Computed values

1. SnAl4Sb2Se (I-42m): DFT-PBEsol bulk modulus B 52 GPa
2. Pt3RhRuLa (Imma): DFT-PBEsol bulk modulus B 204 GPa
3. FeCa2O3Br (P4/nmm): r2SCAN+D3(BJ) (remark: not the ground state) bulk modulus B 55 GPa
4. Cs2TeO3 (P321): DFT-PBEsol bulk modulus B 20 GPa
5. TaSi3C4 (Amm2): GFN1-xTB (tight binding) bulk modulus B 180 GPa
6. Pb2Mg2P3As (C2), at the lattice parameters of Mg2Sn2P3As: DFT-r2SCAN bulk modulus B 66 GPa
7. Ni2PtSc3 (P4/mmm): DFT-HSE06 bulk modulus B 123 GPa
8. CdSr2O3 (I4/mmm): vdW-DF-C09 bulk modulus B 108 GPa
9. CoAlGe (Imma): MACE-MPA-0 (machine-learned potential) bulk modulus B 127 GPa
10. LiPt8 (I4/mmm): MACE-MPA-0 (machine-learned potential) bulk modulus B 219 GPa
11. BiCu2Mg2Sb (P-4m2): DFT-r2SCAN bulk modulus B 69 GPa
12. Ni3Co5 (Cmmm): PET-OMat-S (machine-learned potential) bulk modulus B 183 GPa
13. PbCu2BeTe4 (I-4): PET-MAD-S 1.6 (machine-learned potential) bulk modulus B 46 GPa
14. SnMg5S5Se (Pm): PET-OMat-S (machine-learned potential) bulk modulus B 66 GPa
15. CuKS (Cmcm): PET-MAD-S 1.6 (machine-learned potential) bulk modulus B 44 GPa
16. Sc2Se2S (R3m): rev-vdW-DF2 bulk modulus B 37 GPa